First-principles data

| Formula | Symmetry | Method | Modulus of rigidity (G) [GPa] | Modulus of elasticity [GPa] |
|---|---|---|---|---|
| chalcopyrite ZnGeSb2 | - | r²SCAN+rVV10 | 32 | 81 |
| Ti6O | P-31m | DFT (r2SCAN) | 69 | 179 |
| LaCoAl4 | Pmma | DFT (r2SCAN) | 65 | 156 |
| ZrCa2O4 | Pbca | DFT (r2SCAN) | 64 | 165 |
| LiNiNbO4 | P4322 | r²SCAN+U | 53 | 138 |
| LuNiO3 | Pnma | DFT (r2SCAN) | 93 | 243 |
| Au4Pd4Zr | I4/mmm | DFT (r2SCAN) | 54 | 147 |
| Pd5InAs | P4/mmm | DFT-PBEsol | 64 | 171 |
| layered perovskite Ti3La2Na2O10 | - | DFT (r2SCAN) | 67 | 173 |
| ScAuO2 | P6_3/mmc | r²SCAN+U+rVV10 | 43 | 118 |
| CdMg2TeSe2 | P6_3mc | r²SCAN+rVV10 | 15 | 40 |
| SnSc4Te3 | I4/mmm | r²SCAN+rVV10 | 40 | 100 |
| Zn4Ir2Pr | P4_2/mnm | r²SCAN+rVV10 | 25 | 71 |
| Cd2Nb3N | P4_132 | DFT (r2SCAN) | 104 | 263 |
| TiCoNi2 | P4/mmm | DFT (r2SCAN) | 115 | 292 |
| NiYGe2 | Cmcm | DFT (r2SCAN) | 45 | 119 |